Calculated properties

fragmentation of adsorbed C2H5 into CH3 and CH2 adspecies on Al-terminated NiAl(100) by rev-vdW-DF2 (remark: this method missed its lab check) -> activation energy (E_a) relative to the adsorbed reactant state 1.72 eV
surface reaction CH3OH* → CH3* + OH* on the (111) facet of Ir precovered with 1.9 acac nm⁻², 1.61 nm² cell, acac: acetylacetonate by RPBE//rev-vdW-DF2 (remark: the barrier may be too high, as the path starts above the reactants' lowest state; only an estimate, as no saddle converged; the reactant is unbound in this method, so this means little) -> activation energy (E_a) relative to the adsorbed reactant state 2.15 eV